Calculations on the (101) surface of AuAl (I4/mcm) (10.5 Å film) with r2SCAN meta-GGA yield a work function φ of 4.19 eV.

With DFT (PBEsol), we obtain for a neutral calcium vacancy (V_{Ca}) in Al2 Ca1 Si2 (P63/mmc, #194) (30 atoms per supercell, pure elements as reference) a formation energy E_f of 3.08 eV.

Calculations on Cl6 Co1 Li1 Rb2(11-20) (P-3m1, #164) (10.3 Å slab) with r2SCAN+rVV10 yield a computed min. direct gap of 1.294 eV.

Calculations on C3 Ca3 Te1 (P-6m2, #187) with MGGAC yield a strong-absorption onset (α = 10 μm⁻¹) of 2.466 eV, a reflectance at 589 nm of 21.74 %, a refractive index n (λ = 589 nm) of 2.747, an optical extinction coefficient at a wavelength of 589 nm of 0.003, a refractive index n (λ = 193 nm) of 2.310 and an optical extinction coefficient at a wavelength of 193 nm of 1.338.

With PET-OMat-S (machine-learned potential), we obtain for a neutral Hf vacancy in ScHf2Ir9 (P4/mmm) (24-atom cell, from the pure elements) a formation energy E_f of 5.93 eV.

Calculations on a neutral C interstitial in Sr2MgIn7 (P-4m2) (30-atom cell) with HSE06 hybrid DFT yield a density of electronic states g(E) within roughly 0.4 eV on either side of the Fermi level of 0.272 states/eV per atom.

With N12, we obtain for F6 Na1 Rb2 Rh1(110) (Fm-3m, #225) (9.0 Å slab) a computed min. direct gap of 1.507 eV.

With MACE-MPA-0+D3(BJ) (machine-learned potential), we obtain for a sheet of CaOCl (C2/m) (1 layer) an E_f of -2.44 eV/atom.